We ran DFT-r2SCAN on MnFeB3 in Cmcm and found that its elastic constant (C44) is 202 GPa, its elastic constant (C55) is 168 GPa and its elastic constant (C66) is 156 GPa. When NbP2 in C2/m is calculated with DFT-r2SCAN, the elastic constant (C44) is 136 GPa, the elastic constant (C55) is 108 GPa, the elastic constant (C66) is 97.4 GPa, the elastic constant (C15) is -1.8 GPa, the elastic constant (C25) is 12.6 GPa and the elastic constant (C35) is 1.3 GPa. We ran DFT-r2SCAN on Fe7Pt6 in R-3m and found that its elastic constant (C11) is 299 GPa, its elastic constant (C12) is 161 GPa, its elastic constant (C13) is 146 GPa, its elastic constant (C33) is 412 GPa, its elastic constant (C44) is 38.7 GPa and its elastic constant (C14) is 2.9 GPa. We ran DFT-r2SCAN on La2Rh2Al in C2/c and found that its elastic constant (C46) is 4.9 GPa. We ran r2SCAN+rVV10 on CrVSe4 in P2/m and found that its elastic constant (C46) is -0.3 GPa. We ran r2SCAN+rVV10 on cubic Na3SbSe4 in I-43m and found that its elastic constant (C11) is 39.4 GPa, its elastic constant (C12) is 16.6 GPa and its elastic constant (C44) is 4.3 GPa. We ran DFT-r2SCAN on V5Mo3 in Cmmm and found that its elastic constant (C11) is 317 GPa, its elastic constant (C12) is 197 GPa, its elastic constant (C13) is 164 GPa, its elastic constant (C22) is 301 GPa, its elastic constant (C23) is 152 GPa and its elastic constant (C33) is 360 GPa. When InSb2Se in Cm is calculated with r2SCAN+rVV10, the elastic constant (C11) is 54.2 GPa, the elastic constant (C12) is 32.9 GPa, the elastic constant (C13) is 25.3 GPa, the elastic constant (C22) is 73.1 GPa, the elastic constant (C23) is 16.1 GPa and the elastic constant (C33) is 62.3 GPa. We ran DFT-r2SCAN on Mg2InAlF8 in C2/m and found that its elastic constant (C11) is 42.7 GPa, its elastic constant (C12) is 18.4 GPa, its elastic constant (C13) is 5.2 GPa, its elastic constant (C22) is 121 GPa, its elastic constant (C23) is 39.1 GPa and its elastic constant (C33) is 110 GPa. We ran r2SCAN+rVV10 on C13H14BN3O in P1 and found that its elastic constant (C24) is 1.2 GPa, its elastic constant (C25) is -0.6 GPa, its elastic constant (C26) is -1.7 GPa, its elastic constant (C34) is -0.9 GPa, its elastic constant (C35) is -4.2 GPa and its elastic constant (C36) is -0.5 GPa. We ran r2SCAN+U on MnFe3O5 in Cmcm and found that its elastic constant (C44) is 72.7 GPa, its elastic constant (C55) is 32.4 GPa and its elastic constant (C66) is 55.0 GPa. We ran r2SCAN+rVV10 on Ba6Bi2SbAs in P2_1/c and found that its elastic constant (C46) is -0.5 GPa. We ran DFT-r2SCAN on Mg3HgO4 in Cmmm and found that its elastic constant (C44) is 79.0 GPa, its elastic constant (C55) is 34.8 GPa and its elastic constant (C66) is 82.6 GPa. When La4Zn3Bi8 in I-42m is calculated with r2SCAN+rVV10, the elastic constant (C11) is 116 GPa, the elastic constant (C12) is 28.5 GPa, the elastic constant (C13) is 39.9 GPa, the elastic constant (C33) is 64.2 GPa, the elastic constant (C44) is 36.1 GPa and the elastic constant (C66) is 22.8 GPa. We ran DFT-r2SCAN on Sr2MgHfS5 in Cmc21 and found that its elastic constant (C44) is 28.0 GPa, its elastic constant (C55) is 23.7 GPa and its elastic constant (C66) is 32.2 GPa. We ran r2SCAN+rVV10 on CaY2Te3 in P-3m1 and found that its elastic constant (C11) is 88.2 GPa, its elastic constant (C12) is 38.2 GPa, its elastic constant (C13) is 44.3 GPa, its elastic constant (C33) is 82.5 GPa, its elastic constant (C44) is 46.7 GPa and its elastic constant (C14) is 23.7 GPa.